DFT results

NaTl(IO3)2 in R3 / r²SCANh / calculated minimum direct band gap 4.40 eV / density 5.50 g/cc